Calculated properties

formula; symmetry; system; theory; remark; result
Ir(acac)3 adsorbed on Ir(111) precovered with 15.5 Si per nm²; -; 1.61 nm² cell, acac: acetylacetonate; optB88-vdW//rev-vdW-DF2; "the same calculation in rev-vdW-DF2 missed its lab check on clean surfaces; it binds differently on the clean surface"; change in adsorption energy relative to the clean surface (positive = weaker binding) 1.34 eV
cyclo[C(CH₂CH₃)CH₂CH₂CH₂CH₂]* → cyclo[C(CH₂CH₃)CH₂CH₂CH₂CH]* + H* on Al/Ni-terminated NiAl(110); -; -; RPBE//rev-vdW-DF2; -; forward activation barrier from the adsorbed reactant 0.21 eV
Co_Mo–V_S complex in free-standing monolayer 2H-MoS₂; -; -; r²SCAN+rVV10+SOC; such values missed their lab check; "E(1-/2-) - E_VBM 2.11 eV; E_CBM - E(1-/2-) -0.38 eV; charge-state transition energy E(-1/-2) on the absolute vacuum scale -4.01 eV"
clean monoclinic WO₃(001); -; ordered monolayer of the sulfonic acid C6H6O3S (R-SO3H → RSO3* + H*, R = phenyl, H* on a surface anion), coverage 1.84 molecules nm⁻², 1 per surface cell; rev-vdW-DF2; "not checked against measurements; protons moved, so the layer isn't quite the equation's product"; "per-molecule reaction energy ΔE_r (from the uncoated surface and gaseous reactant, ΔE_r < 0 favorable) -1.43 eV; areal reaction energy ΔE/A (uncoated surface and gas as reference, ΔE < 0 favorable) -2.6 eV/nm²"
a-TiO₂ slab with 4.1 surface OH per nm²; -; reaction O-H* + Ru(C6H6)(chd) → O-Ru(C6H6)(chd·H)* (Ru(C6H6)(chd) = (benzene)(1,3-cyclohexadiene)ruthenium), cell footprint 1.46 nm²; HSE06-D3(BJ)//r²SCAN+rVV10; "r2SCAN+rVV10 missed its lab check on barriers; a lower path may exist; one patch of a glass that a learned potential made"; "activation energy E_a referenced to the adsorbed state 0.52 eV; apparent activation energy relative to the separated reactants -0.79 eV"
the reaction SiH2OC(CH3)(CHC(CH3)(O))* → SiHOC(CH3)(CHC(CH3)(O))* + H* on Sc/Si-terminated ScSi(010) (axes c < a < b); -; -; optB88-vdW//rev-vdW-DF2; "the same calculation in rev-vdW-DF2 missed its lab check; the program warned about an electronic state; the barrier may be too low, as DFT didn't follow the whole path"; forward activation barrier from the adsorbed reactant 0.48 eV
clean monoclinic HfO₂(1̄11) surface; -; one impact of a neutral 25 eV H atom, target at 0 K, bombarded at normal incidence, line of incidence 0.80 Å from O (1.2 Å below the surface) and 1.59 Å from Hf (1.2 Å below), depth zero at the highest host atom, negative on the vacuum side; r²SCAN molecular dynamics; one trajectory, not a mean; kinetic energy of the projectile at t = 31.6 fs 23.57 eV
HfCuGa; P6₃/mmc, no. 194; -; r²SCAN; the lattice has imaginary phonons at 295 K in one or more functionals; "unit-cell edge length a 4.192 Å; lattice constant c 6.296 Å"
single Ru adatom on 1 ML pseudomorphic Ag/Mo(110); -; -; transition-state theory on RPBE with r²SCAN+rVV10's prefactor; "not checked against measurements; the clean slab's structure differs between functionals; the added element's arrangement is assumed; the prefactor is assumed, and may be tenfold off"; "site-exchange rate per path with a top-layer atom, 25 °C 52000 s⁻¹; site-exchange rate per path with a top-layer atom, 100 °C 1.8e+06 s⁻¹; site-exchange rate per path with a top-layer atom, 250 °C 1e+08 s⁻¹; site-exchange rate per path with a top-layer atom, 400 °C 9.5e+08 s⁻¹"
nitrogen incorporated in place of oxygen in the amorphous InGaZnO₄ network; -; O site, d(O–Ga) = 1.88, 1.96 Å, d(O–Zn) = 2.08 Å and d(O–In) = 2.28 Å in the defect-free cell; HSE06; "a learned potential made the glass; not checked against measurements, and a related check on crystals missed; one site in one model"; E(1+/1-) - E_VBM 1.90 eV
gaseous RuCl2(CO)2; -; name: dicarbonyldichlororuthenium; ωB97M-V//ωB97X-D3(BJ); -; "Ru 4d contribution to the orbital occupied by the extra electron at the optimized anion geometry 58 %; Cl 3p contribution to the orbital occupied by the extra electron at the optimized anion geometry 30 %; O 2p contribution to the orbital occupied by the extra electron at the optimized anion geometry 6 %; C 2p contribution to the orbital occupied by the extra electron at the optimized anion geometry 4 %; rms radius of the added electron's orbital at the anion equilibrium geometry 1.8 Å"
wurtzite GaN; -; vacant nitrogen site, charge 0, spin 1/2, about Cs symmetry, nucleus: Ga with 4 N at 1.94 to 1.95 Å, 5.57 Å from the atom with the most spin, mean of 4 alike; HSE06; the isotropic part lacks core polarization; "gallium-69 contact hyperfine constant 49.1 MHz; ⁶⁹Ga anisotropic hyperfine parameter b (A∥ = a + 2b) 1.99 MHz"
Nb(110) with 3.3 F/nm² on the terrace; -; etch step *NbOF + *F → NbOF2(g) (the Nb is an adatom, and takes F from the terrace), simulation cell with a 1.23 nm² cross-section parallel to the surface; r²SCAN+rVV10; its electronic state is in doubt; Bader charge of the reacting F atom at the transition state -0.80 e
a-Si:H with 10 at.% H (H₁₂Si₁₀₈ model); -; one Ar atom, lowest-energy site in one cell, centered 2.31 Å from the nearest atom of the pristine glass, shortest contact Ar–H 2.47 Å; r²SCAN on r²SCAN+rVV10 geometries; "not checked against measurements; a learned potential made the glass"; gas insertion energy E_ins (w.r.t. the free gas, negative for binding) 0.30 eV
gaseous GaH3(thf)⁺; -; doublet, cation of: trihydrido(tetrahydrofuran)gallium; ωB97X-D3(BJ); -; "highest Hirshfeld spin population of any monatomic H ligand on the central Ga atom 0.33; Hirshfeld spin population on the tetrahydrofuran ligand 0.03"
adsorbed CCCC on Si-terminated NiSi₂(111); -; -; r²SCAN+rVV10//rev-vdW-DF2; "the same calculation in rev-vdW-DF2 missed its lab check; the surface itself rearranges"; energy of formation from CH₄(g) and H₂(g) 9.70 eV